Simulation summary

## cubic BiRbO3 in #221
r²SCAN results
lowest optical phonon frequency ω_opt(Γ): 117 cm⁻¹
maximum zone-center phonon frequency without the nonanalytic correction: 510 cm⁻¹

## orthorhombic strontium metatantalate (SrTa2O6) in #55
r²SCAN results
total magnetic moment per atom: 0.00 μB/atom

## tetragonal AlLaCa2O5 in #99
PBEsol, fully quasi-harmonic results
mean linear thermal expansion coefficient at 300 K (full QHA, PBEsol): 15.5 10⁻⁶/K

## hexagonal KSbTe2 in #194
r2SCAN+rVV10 results
ε(0): 47.0

## PtSi3P2 in P1
r2SCAN+rVV10 with independent particles and HSE06's gap results
ε∞ (IPA): 15.07
polarization anisotropy of the absorption onset: 0.04 eV
photovoltaic efficiency limit for an absorber thickness of 500 nm: 13.4 %
α(589 nm): 12.14 per μm

## K5Ti3O6F5 in P21
r²SCAN results
optical permittivity ε_opt: 3.31

## orthorhombic Cu2LiBr3 in #44
r²SCAN results
static dielectric constant used in the polaron calculation: 6.0

## cubic Ti3CuO3 in #221
r²SCAN results
average volume per atom: 10.7 Å3/atom